Simulation summary

Compound & Symmetry & Case & Theory & Remark & Result \\
\hline
CaAgBi & P63mc & - & DFT-r2SCAN & doubtful: the gap is so narrow that the bands may be crossed or inverted & theoretical bandgap 0.1 eV \\
Hf4VC5 & R-3m & neutral C vacancy (site 1 of 3), 30-atom cell & DFT-PBEsol & - & density of states within about 0.4 eV of the Fermi energy 0.238 states/eV per atom \\
Na5NpO6 & C2/m & Sr substituting for Na (site 3 of 3), 1 in 15 & DFT-r2SCAN & - & substitution energy E_sub -2.8 eV \\
InB4N4P & R3m, rhombohedral & neutral V_{P} center, relative to the pure elements, supercell of 40 atoms & DFT-HSE06 & doubtful: it includes the strain energy of another functional's geometry & formation energy 2.6 eV \\
PtZn3 & Pmmn, orthorhombic & Co_{Pt} center, 1 out of 8 & DFT-r2SCAN & - & substitution energy E_sub 1.8 eV \\
Sc4PdGa3 & Pmm2, orthorhombic & - & DFT-r2SCAN & - & density of states within about 0.4 eV of the Fermi energy 0.694 states/eV per atom \\
Hf3PtS8 & - & 2D slab & DFT-PBEsol & - & E_vac − E_VBM 6.1 eV \\
MgNi6AsP3 & Amm2, orthorhombic & - & DFT-r2SCAN & - & volume per atom 12 Å3/atom \\
EuFeO3 (100) & Pnma, orthorhombic & 5.3 Å thick & DFT-PBEsol & not the ground state & E_surf 1.0 J m⁻² \\
ZnPbF6 & R-3 & Au substituting for Zn, 1 in 4 & LDA+SOC & - & net spin magnetic moment per cell 0.909 Bohr magnetons; largest local spin magnetic moment μ_spin 0.568 Bohr magnetons; maximum on-site orbital magnetic moment (absolute value) 0.390 Bohr magnetons \\
SrPtWO6 (11-20) & P312, trigonal & 10.5 Å thick & DFT-HSE06 & - & average nearest-neighbour interatomic distance 1.913 Å; slab thickness d between the centres of the outermost atoms 10.25 Å; min. internuclear distance 1.737 Å \\
LaTl5S4 (110) & C2/m, monoclinic & 8.1 Å thick & DFT-PBEsol & - & theoretical Eg (direct) 1.417 eV \\